Simulation summary

Calculations on Li2TeBr6 (R-3) with HSE06+D3(BJ) yield a computed smallest direct gap of 3.370 eV and a hole effective mass m_h* harmonically averaged over directions of 1.874 m0.